{"formula": "monoclinic WMo2N3 (tungsten molybdenum nitride)", "sg": "Cm", "xc": "optB88-vdW", "remark": "doubtful: it includes the strain energy of another functional's geometry", "relative energy vs. the C2/m ordering with 33% heteroatomic pairs [meV/atom]": 0.150}
{"formula": "monoclinic Ta2Nb5C7 (tantalum niobium carbide)", "sg": "C2/m", "case": "C2/m order with 48% unlike pairs", "xc": "PET-OMat-S (machine-learned potential)", "relative energy vs. the C2/m ordering with 33% heteroatomic pairs [meV/atom]": -1.027}